Simulation summary

formula & space group & case & functional & remark & result & measured \\
\hline
the reaction CH3OH* → CH2OH* + H* on Si-terminated TaSi2(10-12) & - & - & harmonic transition-state theory on optB88-vdW//rev-vdW-DF2 & the same calculation in rev-vdW-DF2 missed its lab check on barriers & lg(k_fwd/s⁻¹) at 200 °C -0.5; lg(k_fwd/s⁻¹) at 300 °C 1.8; lg(k_fwd/s⁻¹) at 400 °C 3.5; log10 of the site-normalized backward rate constant in s⁻¹ at unit coverages, 300 °C -0.6; log10 γ at 300 °C, γ = reaction probability per gas-surface collision -9.6 & - \\
cobalt disilicide (CoSi2) & Fm-3m & (100) surface plane, outer planes as cut: Co/Si2/Co/Si2 at depths of 0.0/1.3/2.7/4.0 Å & rev-vdW-DF2 & not checked against measurements & work function Φ 4.25 eV & CoSi2 (Fm-3m): work function = 4.62 eV (polycrystal) \\
magnesium monoxide (MgO) & Fm-3m & Ni_Mg, charge +2, no free-carrier scattering, 1e20 defects/cm³ & PBEsol (partly with r²SCAN force constants) + T-matrix and Boltzmann transport & the same calculation in r2SCAN missed its lab check on dopants that give free carriers; the defect's scattering is probably a little low & kL (T = 300 K, boundary scattering length 20 nm) 17.0 W/m·K; kL (T = 300 K, boundary scattering length 100 nm) 26.6 W/m·K; kL (T = 300 K, boundary scattering length 1000 nm) 35.6 W/m·K & - \\
excess boron atom in a-MoN & - & in one cell, at the most stable site, with nearby atoms N 1.45, N 1.46, N 1.47, Mo 2.47, Mo 2.47, Mo 2.48 Å away, without zero-point energy & PBEsol on rescaled r²SCAN geometries & not checked against measurements; a learned potential made the glass & solution energy at the most stable site (per atom, from α-rhombohedral B) -0.14 eV & - \\
titanium(III) nitride (TiN) & Fm-3m & under a constant hydrostatic pressure of 4 GPa, in tension along [111], other stresses relaxed, stress and strain counted from the hydrostatic state & r2SCAN & past the first instability in r2SCAN & transverse strain along [1-10] at 17.5% tensile strain -3.1 %; transverse strain along [1-10] at 20% tensile strain -3.4 %; transverse strain along [1-10] at 22.5% tensile strain -3.6 %; transverse strain along [1-10] at 25% tensile strain -3.8 %; transverse strain along [1-10] at 27.5% tensile strain -3.9 %; transverse strain along [1-10] at 30% tensile strain -4.0 % & - \\
H-transfer step from adsorbed CHCHCHCHCO to the Co(0001) surface, CHCHCHCHCO* → CCHCHCHCO* + H* & - & - & r²SCAN+rVV10//rev-vdW-DF2 & the same calculation in rev-vdW-DF2 missed its lab check & Ea from the adsorbed reactant 0.56 eV & - \\
NH2NH adsorbed on Mo(110) precovered with 1.1 PhEt per nm² & - & 1.75 nm² cell, PhEt: ethylbenzene & RPBE//rev-vdW-DF2 & the same calculation in rev-vdW-DF2 missed its lab check on clean surfaces & energy of formation from NH3(g) and H2(g) 0.73 eV & - \\
amorphous indium gallium oxide with an atomic In:Ga ratio of 1:1 & - & O atom (bonded to 1 In and 2 Ga at 1.81 to 2.32 Å), defect-free, quenched sample 2 & LAK on r²SCAN geometries & such values missed their lab check; a learned potential made the glass & ¹⁷O QCC (C_Q) -3.65 MHz & - \\
NiAl(110) with 1.1 Br per nm² on its terrace & - & etch step *NiBr + *Br → NiBr2(g) (the Ni is an adatom, and takes Br from the terrace), 0.92 nm² cell & r²SCAN+rVV10 & the open-shell product is less sure & zero-point correction to the reaction energy to the separated products -0.02 eV & - \\
amorphous 1:3:2 indium-gallium-zinc oxide & - & Ga atom (bonded to 4 O; 2.47 Å from the defect) at an O vacancy holding two H (charge +2; as one H on metal and a hydroxyl; the missing O was bonded to 2 Ga and 1 Zn; nearest metals Ga at 1.7 Å, Zn at 1.9 Å, Ga at 2.5 Å, Ga at 3.1 Å and In at 3.5 Å) & LAK on r²SCAN geometries & such values missed their lab check; a learned potential made the glass & C_Q (e²qQ/h) of ⁷¹Ga 24.4 MHz & - \\
vapor-phase conversion of MoO2Cl2 and CH3 into MoO2Cl and CH3Cl by an abstraction mechanism & - & - & transition-state theory with Eckart tunneling on PW6B95-D3(BJ)//ωB97X-D3(BJ) & not checked against measurements & log10(k∞/cm³ molecule⁻¹ s⁻¹) at 100 °C -19.3; log10(k∞/cm³ molecule⁻¹ s⁻¹) at 200 °C -18.0; log10(k∞/cm³ molecule⁻¹ s⁻¹) at 300 °C -17.1; log10(k∞/cm³ molecule⁻¹ s⁻¹) at 400 °C -16.4 & - \\
amorphous SiO2 with 4.1 OH per nm² & - & band of the O-H stretch of weakly hydrogen-bonded OH bonded to Si (3 modes per cell) at the reacting site after the step O-H* + HfCl4 → O-HfCl3* + HCl, 1.5 nm² cell & r²SCAN+rVV10 & not checked against measurements; one small patch, and a learned potential made the glass; the product may have lower forms & IR intensity per cell with the field normal to the surface 230 km/mol & - \\
isolated F adatom on an unsupported 1T-SnS2 monolayer & - & - & HSE06 & - & lowest-energy charge state for a mid-gap Fermi level 1 e; most positive stable charge state 1 e; stable charge state, min. -1 e & - \\
Si(100)-(2×1), with one NH2 and one H on each dimer, and every NH2 on the same side of the row & - & Si atom (in C3H9Si; bonded to 3 C, and to N of the surface) of the adsorbed product of the step N-H* + SiMe3(NMe2) → N-SiMe3* + HNMe2, coverage 0.85 per nm² & HSE06 ΔSCF on r²SCAN+rVV10 geometries & its lab check passed, but had no case like this; the product may have lower forms & Si 2p3/2 core-electron binding energy (CEBE) from the adsorbate-free substrate's vacuum level on a scale anchored to one measured line 104.81 eV; ΔBE(Si 2p3/2) vs. the substrate peak 1.46 eV & - \\
aqueous species Cu(C2H4NO2)(H2O)4⁺ & - & octahedral, doublet, ligand bound by 1 amine N and 1 carboxyl O; ligand, in any protonation state: glycinate & ωB97M-V/SMD//B3LYP-D4 with no outer waters & - & Wiberg bond order of the Cu–O(carboxyl) bond 0.24; ligand amine N–Cu Wiberg bond order 0.26; lowest Cu–OH2 Wiberg bond index 0.06; maximum copper–water bond order (Wiberg) 0.16 & - \\
ZrF4(-111) in the β phase & - & reaction Zr(hfac)* + 3 F* → Zr vacancy + ZrF3(hfac)(g) at a top Zr atom (originally bonded to 6 F), 1.80 nm² cell & HSE06-D3(BJ)//r²SCAN+rVV10 & not checked against measurements & E_des(etch product) 2.51 eV & - \\